Calculated properties

Sr₃As₂ [Immm], (0 1 0) face, d_slab = 6.0 Å; DFT-PBEsol; CBM depth below vacuum: 2.51 eV
Y3IrRhPtZn3 [P3], neutral Rh interstitial, 27-atom cell; DFT-PBEsol; D(E) averaged from about 0.4 eV below to about 0.4 eV above E_F: 0.509 states/eV per atom
Ga₃NbTi₄ [I4/mcm]; DFT-HSE06 (remark: doubtful: it includes the strain energy of another functional's geometry); E_f: -0.49 eV/atom
ZnCdBeTe₃ [P3m1], neutral Te_Zn defect, 24-atom host supercell, chemical potentials taken from the elemental phases; vdW-DF3-opt2 (remark: doubtful: it includes the strain energy of another functional's geometry); E_f: 2.70 eV
ZrHf₄C₅ [I4/m], (1 1 0) face, d_slab = 5.2 Å; DFT-r2SCAN; work function Φ: 3.70 eV
KICl₂ [P6₃/mmc], (112̄0) face, d_slab = 12.5 Å; DFT-r2SCAN; specific surface energy: 0.10 J m⁻²
SnCu₂Cl₆, ultrathin sheet; r2SCAN+D3(BJ)-ATM; CBM depth below vacuum: 5.02 eV
TaHfS₂Se₂ [P3̄m1]; rVV10; D(E) averaged from about 0.4 eV below to about 0.4 eV above E_F: 0.354 states/eV per atom
Sc₃As₂S, thin (010)-oriented layer, approximately 8 Å thick; DFT-HSE06; work function Φ: 3.30 eV
AlGaPSb [Cm]; DFT-PBEsol (remark: doubtful: the gap is so narrow that the bands may be inverted); effective mass of electrons: 0.21 m₀
AgPdF₄ [C2/m], (1 0 0) face, d_slab = 14.3 Å; DFT-PBEsol; work function Φ: 6.42 eV
In₂Zn₅Te₈ [I4̄m2]; DFT-PBEsol; E_f: -0.35 eV/atom